Simulation summary

[DFT (r2SCAN)] orthorhombic PdMg2Y (No. 63), (010) surface plane, outermost layer Y, subsurface 2 Mg: surface energy = 1.0 J/m2
[r2SCAN+rVV10] NiPSe3 (C2/m), (001) surface, ending in 3 Se over P: surface energy = 0.1 J/m2
[DFT (r2SCAN)] A15 PtMo3, (110) surface plane, outermost layer half a plane of Pt, subsurface Mo: surface energy = 3.1 J/m2
[DFT (r2SCAN)] tetragonal Ni4Ta5P4 (No. 87), (100) surface plane, outermost layer half a plane of Ta, subsurface P: surface energy = 2.6 J/m2
[DFT (r2SCAN)] cubic Zr2C, (111) surface plane, outermost layer half a plane of C, subsurface 4 Zr: surface energy = 2.3 J/m2
[DFT (r2SCAN)] orthorhombic MgB2C2 (No. 64), (001) surface plane, outermost layer half a plane of Mg, subsurface BC3, B6C2 and BC3: surface energy = 1.6 J/m2
[DFT (r2SCAN)] orthorhombic Al5Co6Fe (No. 65), (021) surface plane, outermost layer half a plane of Al, subsurface Co, Al, Co, Al, Co and Fe: surface energy = 2.7 J/m2
[DFT (r2SCAN)] monoclinic Ir2Gd5 (No. 15), (110) surface plane, outermost layer Gd, subsurface Ir: surface energy = 1.1 J/m2
[DFT (r2SCAN)] YSc5N6 (C2/m), (131) surface, ending in YSc5N6 over YSc5N6: surface energy = 1.3 J/m2
[r2SCAN+rVV10] orthorhombic AuCdCsS2 (No. 67), (241) surface plane, outermost layer S, subsurface Cs: surface energy = 0.5 J/m2
[r2SCAN+rVV10] C14H16CuN6S2 (Cmc21), (010) surface, ending in N over 2 H: surface energy = 0.1 J/m2
[r2SCAN+rVV10] CsGaTe2 (C2/c), (110) surface, ending in 2 Te over Ga: surface energy = 0.3 J/m2
[DFT (r2SCAN)] monoclinic K2Be(SeO4)2·2H2O (No. 14), (011) surface plane, outermost layer OH, subsurface O: surface energy = 0.3 J/m2
[DFT (r2SCAN)] orthorhombic Bi2TeO6 (No. 64), (001) surface plane, outermost layer half a plane of Bi2Te, subsurface O: surface energy = 1.1 J/m2
[DFT (r2SCAN)] rhombohedral Sc6AsO12 (No. 148), (14-50) surface plane, outermost layer 2 O, subsurface Sc6AsO8: surface energy = 1.1 J/m2
[DFT (r2SCAN)] orthorhombic MnCu2SiS4 (No. 31), (010) surface plane, outermost layer 2 S, subsurface 2 Cu: surface energy = 0.3 J/m2
[DFT (r2SCAN)] orthorhombic SnAu (No. 62), (210) surface plane, outermost layer SnAu, subsurface SnAu: surface energy = 0.4 J/m2
[DFT (r2SCAN)] monoclinic In2F3 (No. 12), (20-1) surface plane, outermost layer F, subsurface In: surface energy = 0.3 J/m2
[DFT (r2SCAN)] hexagonal Au5Sr (No. 191), (10-10) surface plane, outermost layer half a plane of Au, subsurface Au: surface energy = 0.9 J/m2
[DFT (r2SCAN)] hexagonal Sn3Zr5Si (No. 193), (10-11) surface plane, outermost layer half a plane of Zr2Si, subsurface Sn: surface energy = 1.7 J/m2
[r2SCAN+U] anapaite (Ca2Fe(PO4)2·4H2O), (011) surface plane, outermost layer CaH, subsurface 2 O: surface energy = 0.8 J/m2
[r2SCAN+U] MgCo2(PO4)2 (P21/c), (001) surface, ending in half a plane of Mg over O: surface energy = 0.8 J/m2
[DFT (r2SCAN)] monoclinic Ti2La5O12 (No. 12), (001) surface plane, outermost layer half a plane of La, subsurface 2 O: surface energy = 0.8 J/m2
[r2SCAN+rVV10] trigonal Cu2Mg2Ca3Sb4 (No. 164), (10-10) surface plane, outermost layer half a plane of Ca, subsurface MgCuSb2: surface energy = 1.0 J/m2
[DFT (r2SCAN)] hexagonal SnPdPr (No. 189), (10-10) surface plane, outermost layer half a plane of SnPdPr, subsurface Sn: surface energy = 1.2 J/m2
[DFT (r2SCAN)] tetragonal Al8Cr4Dy (No. 139), (110) surface plane, outermost layer half a plane of Cr, subsurface 2 Al: surface energy = 1.8 J/m2
[DFT (r2SCAN)] hexagonal CrSmGe3 (No. 194), (10-11) surface plane, outermost layer half a plane of Cr, subsurface Sm: surface energy = 1.0 J/m2
[DFT (r2SCAN)] monoclinic W2AgLaO8 (No. 12), (11-1) surface plane, outermost layer O, subsurface O: surface energy = 0.6 J/m2
[DFT (r2SCAN)] K4P2S6·4H2O (P21/c), (001) surface, ending in 2 H over SO and S: surface energy = 0.3 J/m2
[DFT (r2SCAN)] urusovite CuAlO5As, (10-2) surface plane, outermost layer O, subsurface O: surface energy = 0.8 J/m2
[DFT (r2SCAN)] BaSb2B4O12 (C2/c), (010) surface, ending in 2 O over Ba (out of BaB2), 2 B (out of BaB2), 2 O and 2 O: surface energy = 1.4 J/m2
[r2SCAN+rVV10] La2OSe2 (Pnma), (101) surface, ending in Se (out of LaSe) over La (out of LaSe) and Se: surface energy = 0.7 J/m2